Simulation summary

formula & space group & functional & valence-band spin-splitting energy [meV] & coefficient α of the SOC-induced valence-band spin splitting [eV Å] & conduction-band spin splitting [meV] & conduction-band spin-splitting constant α [eV Å] \\
\hline
Tl₃BiSb₂Te₆ & No. 12 & r2SCAN + SOC & 0.00 & 0.00 & 0.00 & 0.00 \\
RbPbPS₄ & No. 62 & r2SCAN + SOC & 0.00 & 0.00 & 0.00 & 0.00 \\
C₅H₆ClN₃O & No. 62 & r2SCAN + SOC & 0.00 & 0.00 & 0.00 & 0.00 \\
moctezumite (PbUTe₂O₈) & - & r2SCAN + SOC & 0.00 & 0.00 & 0.00 & 0.00 \\